Computed values

formula & system & functional & remark & result \\
\hline
α-cristobalite SiO2(101) with 4.9 NH2 per nm² & etch step (*O)3Si(NH2) + HCl(g) → (*O)2SiCl(NH2) + *OH (HCl breaking the Si-O back bond), 1.63 nm² cell & HSE06-D3(BJ)//r2SCAN+rVV10 with a ωB97M-V cluster correction & r2SCAN+rVV10 missed its lab check on barriers; a higher saddle may lie on the way; the surface is metastable, as it has a lower form & TS energy relative to isolated reactants 1.13 eV; reverse activation barrier 0.34 eV \\
As$_2$Se$_3$ with an amorphous structure & reaction As-Se + HCl → As-Cl + H-Se of one molecule with one As-Se bond, one representative site, d(As–Se) = 2.42 Å, ∠As–Se–As = 100°, attacked As bound to 3 Se, leaving Se to 2 As & PBE0-D3(BJ) on r2SCAN+rVV10 geometries & barely checked against measurements; a learned potential made the glass; probably about 0.2 eV too low, to judge by coupled cluster on molecules; a higher saddle may lie on the way & transition-state energy relative to the gas-phase molecule and pristine glass 1.22 eV; activation energy E$_a$ from the lowest-energy pre-reaction state at the bond 0.55 eV \\
borophosphosilicate glass with three B and two P to 14 Si (modelled as Si28B6P4O75) & reaction B-O + HBr → B-Br + H-O of one molecule with one B-O bond, at one 1.38 Å bond picked for a low transition state, with the attacked B bonded to 3 O, and the leaving O to 1 B and 1 Si at an angle of 127° to the bond & PBE0-D3(BJ) on r2SCAN+rVV10 geometries & barely checked against measurements; the glass is a bond-switching model; probably about 0.2 eV too low, to judge by coupled cluster on molecules & transition-state energy relative to the gas-phase molecule and pristine glass 0.73 eV; activation energy E$_a$ from the lowest-energy pre-reaction state at the bond 1.25 eV \\
GeSe$_2$ with an amorphous structure & reaction Se-Se + H2 → Se-H + H-Se of one molecule with one Se-Se bond, minimum from a search over such bonds & r2SCAN+rVV10 & barely checked against measurements; a learned potential made the glass; probably about 0.2 eV too low, to judge by coupled cluster on molecules; a higher saddle may lie on the way & transition-state energy relative to the gas-phase molecule and pristine glass 0.87 eV \\